DFT results

Fe3Co2 (space group R-3m) by DFT (r2SCAN) → density 8.29 g/cc, formation energy with respect to competing phases 34 meV atom⁻¹, cohesive energy E_c 4.84 eV/atom, DOS(E_F) 0.42 per eV per atom
triclinic Na2Ba4Sn7Sb2O24 (space group No. 2) by DFT (r2SCAN) → density 5.68 g/cc, formation energy with respect to competing phases 67 meV atom⁻¹, cohesive energy E_c 4.81 eV/atom
orthorhombic rubidium magnesium mercury telluride (Rb4Mg3Hg3Te8) (space group No. 23) by r2SCAN+rVV10 → density 5.27 g/cc, cohesive energy E_c 2.60 eV/atom
monoclinic In3SnSi4O14 (space group No. 3) by DFT (r2SCAN) → density 4.97 g/cc, formation energy with respect to competing phases 60 meV atom⁻¹, cohesive energy E_c 5.56 eV/atom
tetragonal sodium nitride (Na2N) (space group No. 129) by rev-vdW-DF2 → density 1.37 g/cc, DOS(E_F) 0.424 per eV per atom
K2CdSiSe4 (space group Pca21) by r2SCAN+rVV10 → density 3.86 g/cc, formation energy with respect to competing phases 28 meV atom⁻¹, cohesive energy E_c 3.36 eV/atom
tetragonal Hf4ReRh2Ir intermetallic (space group No. 123) by DFT (r2SCAN) → density 15.64 g/cc, cohesive energy E_c 7.24 eV/atom, DOS(E_F) 0.514 per eV per atom
monoclinic sodium lanthanum technetium oxide (Na2LaTcO6) (space group No. 4) by DFT (r2SCAN) → density 4.84 g/cc, formation energy with respect to competing phases 0 meV atom⁻¹, cohesive energy E_c 5.19 eV/atom
Ag3Cd3Ga11Te20 (space group P1) by r2SCAN+rVV10 → density 5.72 g/cc, formation energy with respect to competing phases 37 meV atom⁻¹, cohesive energy E_c 2.98 eV/atom
hexagonal scandium tungsten boride (Sc2WB6) (space group No. 191) by DFT (r2SCAN) → density 6.74 g/cc, formation energy with respect to competing phases 39 meV atom⁻¹, cohesive energy E_c 6.71 eV/atom, DOS(E_F) 0.11 per eV per atom
trigonal Pb2Bi intermetallic (space group No. 164) by DFT (r2SCAN) → density 11.02 g/cc, formation energy with respect to competing phases 84 meV atom⁻¹, cohesive energy E_c 2.55 eV/atom, DOS(E_F) 0.54 per eV per atom
hexagonal gallium vanadium nitride (GaV4N3) (space group No. 194) by DFT (LDA) → density 6.93 g/cc, formation energy with respect to competing phases 74 meV atom⁻¹, DOS(E_F) 0.51 per eV per atom